First-principles data

LDA predicts that I substituting for Se (site 2 of 6) in MgZnSe2 (P3m1) (1 in 18) (remark: doubtful: it includes the strain energy of another functional's geometry) has a substitution energy E$_{sub}$ of 1.73 eV.

PBE predicts that Ge at the In position (site 1 of 2) in Ga$_2$InN$_3$ (P3m1) (1 in every 6 substituted) (remark: doubtful: it includes the strain energy of another functional's geometry) has a substitution energy E$_{sub}$ of -0.58 eV.

r²SCAN predicts that C at the N position (next to 1 In and 5 Sc) in ordered Sc$_{0.75}$In$_{0.25}$N (P4/mmm) (1 in every 16 substituted) has a substitution energy E$_{sub}$ of 3.93 eV.

r²SCAN gives Cl substituting for C (site 2 of 2) in Hf4C3N (R-3m) (1 in 12) (remark: doubtful) a substitution energy E$_{sub}$ of 2.10 eV.

rev-vdW-DF2 predicts that In substituting for W in NbWSe2Te2 (P3m1) (1 in 4) has a substitution energy E$_{sub}$ of 2.60 eV.

r²SCAN predicts that Si at the Ga position (next to 3 As and 1 P) in ordered In$_{0.75}$Ga$_{0.25}$P$_{0.125}$As$_{0.875}$ (Pm) (1 in every 4 substituted) (remark: doubtful) has a substitution energy E$_{sub}$ of 1.37 eV.

r²SCAN predicts that Se at the P position (site 2 of 6) in ordered In$_{0.5}$Ga$_{0.5}$P (Cm) (1 in every 18 substituted) has a substitution energy E$_{sub}$ of 0.71 eV.

rSCAN gives Sn at the Ga position in ordered In$_{0.5}$Ga$_{0.5}$Te (I4/mcm) (1 in every 8 substituted) (remark: doubtful: it includes the strain energy of another functional's geometry) a substitution energy E$_{sub}$ of 1.11 eV.

PBE predicts that Ga at the Pt position in Bi$_4$GdLa$_3$Pt$_4$ (P-43m) (1 in every 8 substituted) (remark: doubtful) has a substitution energy E$_{sub}$ of 2.46 eV.

PET-OMat-S (machine-learned potential) predicts that Zn at the Ga position in gallium phosphide (I-4m2) (+2.4% (001) epitaxial strain, dopant fraction 1/16) has a substitution energy E$_{sub}$ of 0.56 eV.

r2SCAN+SOC predicts that Ge at the Ga position in GaTi$_2$ (P6$_3$/mmc) (1 in every 12 substituted) (remark: doubtful: it includes the strain energy of another functional's geometry) has a substitution energy E$_{sub}$ of -0.53 eV.

PBE+D3(BJ) predicts that I at the S position (next to 3 Mo) in MoS$_4$Ta (P-6m2) (1 in every 36 substituted) has a substitution energy E$_{sub}$ of 0.85 eV.

PBEsol gives P at the O position (site 3 of 3) in thallium metavanadate (Pbcm) (1 in every 24 substituted) a substitution energy E$_{sub}$ of 4.65 eV.

r²SCAN gives Pb at the Sb position (7-fold site) in Ir3Ge7-type molybdenum antimonide (1 in every 28 substituted) (remark: doubtful: it includes the strain energy of another functional's geometry) a substitution energy E$_{sub}$ of 1.00 eV.

PBEsol gives Te at the As position in aluminum arsenide (1 in every 16 substituted) (remark: doubtful: it includes the strain energy of another functional's geometry) a substitution energy E$_{sub}$ of 1.14 eV.

PBE gives Ge at the Ga position in Be$_4$GaRe (F-43m) (1 in every 8 substituted) (remark: doubtful: it includes the strain energy of another functional's geometry) a substitution energy E$_{sub}$ of 0.14 eV.

WC predicts that N at the B position in lanthanum hexaboride (Pm-3m) (1 in every 24 substituted) (remark: doubtful: it includes the strain energy of another functional's geometry) has a substitution energy E$_{sub}$ of 1.86 eV.

r²SCAN gives vanadium at the Ta position (site 1 of 3) in C$_7$Ta$_5$Zr$_2$ (P-1) (1 in every 10 substituted) a substitution energy E$_{sub}$ of 0.86 eV.

PBEsol predicts that As at the Ge position in Ge$_2$Hf$_3$ (P4/mbm) (1 in every 12 substituted) has a substitution energy E$_{sub}$ of -0.50 eV.

LDA gives Cl at the O position (site 1 of 2) in potassium peroxide (P-62m) (1 in every 18 substituted) (remark: doubtful: it includes the strain energy of another functional's geometry) a substitution energy E$_{sub}$ of 0.09 eV.

SevenNet-l3i5 (machine-learned potential) gives Cu substituting for Mg in Mg3NH3 (Pm-3m) (1 in 12) a substitution energy E$_{sub}$ of 2.17 eV.

r2SCAN+SOC predicts that Sn at the In position in InN$_4$Y$_3$ (I4/mmm) (1 in every 4 substituted) (remark: doubtful: it includes the strain energy of another functional's geometry) has a substitution energy E$_{sub}$ of 0.96 eV.

r2SCAN+rVV10 gives Si at the As position in As$_2$K$_2$S$_6$Sn (P-3) (1 in every 6 substituted) (remark: doubtful: it includes the strain energy of another functional's geometry) a substitution energy E$_{sub}$ of 0.40 eV.

MACE-MPA-0 (machine-learned potential) gives Si at the Al position (site 2 of 4) in AgAl (Pm) (1 in every 16 substituted) a substitution energy E$_{sub}$ of 0.58 eV.